Calculated properties

rosiaite-type PbSb2O6, +2% equibiaxial strain in (0001), other strain components zero by PBEsol -> mean NN distance 2.092 angstrom, minimum distance from O to its nearest neighbors 2.029 angstrom, largest O–ligand distance in the first coordination shell 2.029 angstrom
TiSiC2 [P-4m2, #115], -2.4% equibiaxial strain in (110), other strain components zero by PBEsol -> mean NN distance 1.905 angstrom, minimum distance from C to its nearest neighbors 1.878 angstrom, largest C–ligand distance in the first coordination shell 1.986 angstrom
antifluorite Rb2S, +1.6% equibiaxial strain in (001), other strain components zero by PBEsol -> mean NN distance 3.345 angstrom, minimum distance from S to its nearest neighbors 3.345 angstrom, largest S–ligand distance in the first coordination shell 3.345 angstrom
ZrNiGe [F-43m, #216], in the unit cell of TiNiGe by PBEsol -> mean NN distance 2.421 angstrom, mean bond length between the Zr site and its 4 nearest neighbours 2.421 angstrom
Ti4V2CN [P-3m1, #164], in the unit cell of Ti4Al2CN by r²SCAN -> mean NN distance 2.285 angstrom, mean bond length between the V site and its 12 nearest neighbours 2.919 angstrom
L12 Ag3Au [Pm-3m, #221], in the unit cell of Ag3In by PBEsol -> mean NN distance 2.926 angstrom, mean bond length between the Au site and its 12 nearest neighbours 2.926 angstrom
CaZn2Sb2 [P-3m1], +2% biaxial strain in the (0001) plane, other dimensions held by r²SCAN -> mean NN distance 2.835 angstrom, minimum distance from Zn to its nearest neighbors 2.729 angstrom, largest Zn–ligand distance in the first coordination shell 2.794 angstrom
LiCd2P2 [I4/mmm, #139], in the unit cell of LiCu2P2 by r²SCAN -> mean NN distance 2.317 angstrom, mean bond length between the Cd site and its 4 nearest neighbours 2.377 angstrom
bcc Ta, +1% equibiaxial strain in (001), other strain components zero by PBEsol -> mean NN distance 2.859 angstrom, minimum distance from Ta to its nearest neighbors 2.859 angstrom, largest Ta–ligand distance in the first coordination shell 2.859 angstrom
ScInN2 [R-3m, #166], +2.4% equibiaxial strain in (10-10), other strain components zero by PBEsol -> mean NN distance 2.278 angstrom, minimum distance from N to its nearest neighbors 2.258 angstrom, largest N–ligand distance in the first coordination shell 2.369 angstrom
rutile-type OsO2, in the unit cell of RhO2 by PBEsol -> mean NN distance 1.931 angstrom, mean bond length between the Os site and its 6 nearest neighbours 1.956 angstrom
fcc Ca [Fm-3m], +4.5% shear strain between [001] and [110] by PBEsol -> mean NN distance 3.796 angstrom, minimum distance from Ca to its nearest neighbors 3.796 angstrom, largest Ca–ligand distance in the first coordination shell 3.918 angstrom
fcc Pd, [110]–[001] shear strain: +1.12% by PBEsol -> mean NN distance 2.730 angstrom, minimum distance from Pd to its nearest neighbors 2.730 angstrom, largest Pd–ligand distance in the first coordination shell 2.752 angstrom
PtCu2Al [Fm-3m], on the lattice of ZrCu2Al by r²SCAN -> mean NN distance 2.686 angstrom, mean bond length between the Pt site and its 8 nearest neighbours 2.686 angstrom
BN [P-6m2], -3% biaxial strain in the (0001) plane, other dimensions held by rev-vdW-DF2 -> mean NN distance 1.407 angstrom, minimum distance from N to its nearest neighbors 1.407 angstrom, largest N–ligand distance in the first coordination shell 1.407 angstrom
ScYN2 [P4/nmm, #129], in the unit cell of ScInN2 by r²SCAN -> mean NN distance 2.212 angstrom, mean bond length between the Y site and its 6 nearest neighbours 2.325 angstrom
β-cristobalite-type GeO2 [I-42d] by PBEsol (remark: doubtful) -> mean NN distance 1.754 angstrom, mean bond length between the O site and its 2 nearest neighbours 1.754 angstrom
NbAlN2 [P3m1, #156], in the unit cell of WAlN2 by r²SCAN -> mean NN distance 1.889 angstrom, mean bond length between the Nb site and its 4 nearest neighbours 2.086 angstrom
GaAlP2 [P-4m2], +2% biaxial strain in the (001) plane, other dimensions held by PBEsol -> mean NN distance 2.392 angstrom, minimum distance from Ga to its nearest neighbors 2.393 angstrom, largest Ga–ligand distance in the first coordination shell 2.393 angstrom
Zr2HfCN2 [I4/mmm, #139], in the unit cell of Ti2HfCN2 by PBEsol -> mean NN distance 2.148 angstrom, mean bond length between the Zr site and its 6 nearest neighbours 2.181 angstrom
antifluorite K2Te, +2% equibiaxial strain in (001), other strain components zero by PBEsol -> mean NN distance 3.545 angstrom, minimum distance from Te to its nearest neighbors 3.545 angstrom, largest Te–ligand distance in the first coordination shell 3.545 angstrom
LaIrSi3 [I4mm, #107], +2% equibiaxial strain in (001), other strain components zero by PBEsol -> mean NN distance 2.550 angstrom, minimum distance from Si to its nearest neighbors 2.381 angstrom, largest Si–ligand distance in the first coordination shell 2.632 angstrom
HfZrCO [P4/mmm, #123], in the unit cell of HfZrCN by PBEsol -> mean NN distance 2.290 angstrom, mean bond length between the O site and its 6 nearest neighbours 2.292 angstrom
rutile-type RuO2, +3% equibiaxial strain in (001), other strain components zero by PBEsol -> mean NN distance 1.986 angstrom, minimum distance from O to its nearest neighbors 1.986 angstrom, largest O–ligand distance in the first coordination shell 1.998 angstrom